Calculated properties

According to optB88-vdW//rev-vdW-DF2, the reaction SiH3N(CH3)2* → N(CH3)2* + SiH3* on Si-terminated TaSi2(10-12) precovered with 7.9 Cl per nm² (1.53 nm² cell) (remark: the same calculation in rev-vdW-DF2 missed its lab check on clean surfaces' barriers; the surface itself rearranges; the layer rearranges into a higher form than its reference, and a lower one may exist; an adsorbed state may be short-lived; it may split as it lands; the layer has a lower arrangement that the search missed; may include a further rebuilding of the surface) has a reaction barrier measured from the adsorbed reactant of 0.65 eV.